Crystal & Case & Method & Remark & Shortest W–C interatomic distance involving the solute [angstrom] & Shortest W–Cu interatomic distance involving the solute [angstrom] & Shortest W–Si interatomic distance involving the solute [angstrom] & q_Bader of the W solute [e] & Hirshfeld magnetic moment on the W solute atom [Bohr magnetons] & Voronoi atomic volume of segregated W [Å3] \\
\hline
W at the Cu(111)/3C-SiC(111) coincidence interface with Si-terminated SiC & most energetically favourable site, 1 impurity atom per 0.72 nm², cell matching 13:9, misorientation 13.9°, strain on SiC -1.4%/-1.4% & r2SCAN meta-GGA & an idealized interface, with no sites tried inside the SiC & 2.48 & 2.55 & 2.59 & 0.53 & 0.00 & 12.7 \\